compound, theory, remark, electron barrier [eV], hole barrier [eV]
Fm-3m Au(111) on Ima2 Ca2Al2O5(010), r²SCAN+rVV10 with HSE06 band edges, this method failed a lab check: a barrier's change between two metals on one substrate, 2.76, 2.53